- Cs2RbWO3F3 [R3]: HSE (remark: doubtful: it includes the strain energy of another functional's geometry) mixing energy relative to Rb3WO3F3 and Cs3WO3F3 in the R3 structure -17.83 meV/atom